Simulation summary

otherwise H-covered Si(001)-2×1 with unrebonded SB steps, reaction CH3* + H* → CH4(g) (recombinative desorption) at two neighbouring atoms of a step's edge (Ge-CH3 and Ge-H), 4.73 nm² cell | HSE06-D3(BJ)//r2SCAN+rVV10 (remark: r2SCAN+rVV10 missed its lab check on barriers; a spin crossing wasn't calculated; a state with two lone dangling bonds may have a lower, spin-polarized form) | activation energy: 2.57 eV
Si(100)-(2×1) with 0.5 ML NH2 and 0.5 ML H, one of each per dimer, every NH2 on the same side of the dimer row, reaction N-H* + MoO2Cl2 → N-MoO2Cl* + HCl (first ligand exchange), 1.18 nm² slab cell | RPBE//r2SCAN+rVV10 (remark: r2SCAN+rVV10 missed its lab check on barriers) | activation energy from the adsorbed state: 0.59 eV | TS energy vs. separated reactants: 0.65 eV | Ea,rev (from an intermediate): 0.28 eV | overall reaction barrier, maximum energy rise from any state to a subsequent state, including product desorption: 0.65 eV
otherwise bare Si0.75Ge0.25(001)-2×1, reaction Cl* + H* → HCl(g) (recombinative desorption) at neighbouring atoms of two dimers in one row (Si-Cl and Si-H), 2.41 nm² slab cell | r2SCAN+rVV10 (remark: this method missed its lab check on barriers; no saddle was found; one random arrangement of the alloy) | activation energy: 2.68 eV
hydrogen-terminated Si(001)-2×1 surface, reaction H* + H* → H2(g) (recombinative desorption) at the two atoms of one dimer (Si-H and C-H), 2.36 nm² slab cell | RPBE//r2SCAN+rVV10 (remark: r2SCAN+rVV10 missed its lab check on barriers) | activation energy: 2.93 eV | energy barrier of the reverse surface reaction, from adsorbed products: 0.93 eV
amorphous Si3N4 with 4.3 F and 4.3 NH per nm², etch step (*N)SiF3 + HF(g) + HF(g) → *NH + HF(g) + SiF4(g) (HF breaking the last Si-N back bond, with a second HF as the proton's relay; once the site has reacted with 2 HF), at the Si that starts bonded to F at 1.57, F at 1.57, F at 1.58 and N at 1.68 Å, whose 1.68 Å bond breaks, 1.16 nm² cell | RPBE//r2SCAN+rVV10 (remark: r2SCAN+rVV10 missed its lab check on barriers; a higher saddle may lie on the way; a lower adsorbed state, with the proton already passed, may exist; its edge-sharing tetrahedra may be unusually reactive; one patch of a glass that a learned potential made; one site of one small amorphous model; the reference surface relaxed to a lower form; the surface is metastable, as it has a lower form) | activation energy from the adsorbed state: 1.21 eV
β-phase ZrF4(-111), ligand transfer F* + Si(CH3)4 → CH3* + SiF(CH3)3, which hands CH3 to a top Zr atom (originally bonded to 6 F), lateral cell area of 1.80 nm² | r2SCAN+rVV10 (remark: this method missed its lab check on barriers) | activation energy from the adsorbed state: 1.86 eV | ETS relative to the separated reactants: 1.36 eV | transition-state energy relative to the adsorbed products: 1.41 eV | overall activation energy with desorption included, taken as the largest climb from any state to a later one: 1.86 eV
non-crystalline SiO2 with 4.1 F atoms per square nanometre, ligand transfer F* + Si(CH3)4 → CH3* + SiF(CH3)3, which hands CH3 to a top Si atom (originally bonded to 3 O and 1 F), lateral cell area of 1.45 nm² | r2SCAN+rVV10 (remark: this method missed its lab check on barriers; one patch of a glass that a learned potential made) | activation energy from the adsorbed state: 2.60 eV | ETS relative to the separated reactants: 2.12 eV | transition-state energy relative to the adsorbed products: 2.65 eV | overall activation energy with desorption included, taken as the largest climb from any state to a later one: 2.60 eV
surface-fluorinated α-Al2O3(0001), 10.2 F nm⁻², ligand transfer F* + SiCl2(CH3)2 → Cl* + SiFCl(CH3)2, which hands Cl to a top Al atom (originally bonded to 2 O and 2 F), lateral cell area of 1.37 nm² | r2SCAN+rVV10 (remark: this method missed its lab check on barriers; the starting site has a lower form) | activation energy from the adsorbed state: 0.53 eV | ETS relative to the separated reactants: -0.15 eV | transition-state energy relative to the adsorbed products: 0.59 eV | overall activation energy with desorption included, taken as the largest climb from any state to a later one: 0.53 eV